Calculated properties

Ti2Rh3Cu (P-3m1) was studied in SOGGA, where its density of states within about 0.4 eV of the Fermi energy equals 0.432 states/eV per atom.